DFT results

1. yttrium disilicide (YSi2), (110) thin film, slab thickness of about 8 Å: DFT-PBEsol work function Φ 3.86 eV